Task: estimate the rev-vdW-DF2 result for two α-In₂Se₃-type In₂S₃ layers, the upper one fourfold side down and the lower one fourfold side up, sliding from AcBbA BcCaB to AcBbA CaAbC stacking (biaxial strain of +4%, stacking sequence read from the bottom up, capital letters denote anions) (remark: not checked against measurements).
Answer: lattice parameter fixed to that of the isolated monolayer at the same strain 4.046 angstrom, change in the electrostatic potential jump, upper minus lower vacuum -116.8 mV, switchable out-of-plane polarization P_2D (half the absolute change in dipole per area) 0.517 pC/m, interlayer shear strength 427 MPa, single-layer 2D elastic constant C11 58.8 N/m and single-layer 2D elastic constant C12 21.2 N/m

Task: estimate the r²SCAN ΔSCF on HSE06+D3(BJ) geometries result for an O atom (bonded to 4 Hf at 2.10 to 2.40 Å; 2.5 Å from the defect's centre; 3.1 Å into the amorphous HfO2 from the interface) at an O vacancy (charge 0; 4.2 Å into the amorphous HfO2 from the interface) in a stack of amorphous HfO₂ on single-layer WSe₂ (remark: atoms' shifts narrowly missed their lab check; one small model of the interface).
Answer: O 1s chemical shift relative to the same atom in the absence of the defect 0.04 eV

Task: estimate the BEEF-vdW on rev-vdW-DF2 geometries result for an ordered monolayer of the alkyne C12H5F17 (C-H* + R-C≡CH → C-CH=CHR*, R = 1H,1H,2H,2H-perfluorodecyl) on diamond(111), with one H on each top C atom (3.65 molecules per nm², 2 per cell) (remark: this kind of calculation missed its lab check; such changes were mostly too negative).
Answer: coating-induced vacuum level shift without band bending 1.39 eV

Q: What does PBE0-D3(BJ)/SMD//B3LYP-D4 give for water attack on cluster-modeled SiO₂ (Si(OH)F₂-OSiH₃) with Si-O bond rupture in aqueous solution (2 additional explicit water molecules, pure water, associative mechanism) (remark: this method missed its lab check; the change with temperature is unreliable)?
A: The log10 k (Eyring, per bond, k in s⁻¹, 80 °C, pure water) is 3.4 and the log10 k (Eyring, per bond, k in s⁻¹, 160 °C, pure water) is 3.6.

Task: estimate the HISS result for a •N≡Ga3 dangling bond with an added F, near the interface of Si₃N₄ on polar-face GaN (1.0 Å into the GaN from its (0001̄) nitrogen-face interface with Si₃N₄ (interface 2)) (remark: one site in one model; the site was built around H, so may be tight; a lower structure may be missing; a nearby site is lower; a lower state of another sort isn't counted; not checked against measurements).
Answer: binding energy of F relative to a free F atom (positive if bound), charge state 0 before and after binding 1.99 eV and energy released on binding a free F atom when EF lies at the top of the GaN valence band 1.99 eV

Task: estimate the ωB97X-D3(BJ) result for gaseous Cr(C2Me2)(CO)4⁺ (doublet, cation of: (2-butyne)tetracarbonylchromium).
Answer: shortest Cr–C bond length (central atom to ligand) 1.923 angstrom, longest center-to-ligand Cr–C distance 2.004 angstrom, C-Cr-C bond angle (min.) 87 °, maximum C-Cr-C angle 172 °, smallest C-Cr-C2Me2 angle 94 degrees and largest C-Cr-C2Me2 angle 130 degrees

Q: What does RPBE give for the W–vacancy complex (W_Ta–V_Ta) in theta-TaN (#187) (most stable configuration on the diffusion path) (remark: a rival form or path lies close; not checked against measurements)?
A: The lowest principal value of the force dipole tensor (positive when it dilates the crystal) is -22.2 eV, the second-largest principal component of the elastic dipole tensor (positive if the defect expands the lattice) is -6.0 eV and the largest eigenvalue of the defect force-dipole tensor (positive when the defect expands the lattice) is -5.8 eV.

Q: What does r²SCAN+rVV10 give for a lone Au atom on free-standing graphene with a triangular tetravacancy (central C and its three neighbours missing) singly H-terminated at its 6 rim sites (remark: not checked against measurements; the highest hop lies on one face, not in the crossing)?
A: The penetration barrier through the sheet from the most stable site is 1.28 eV.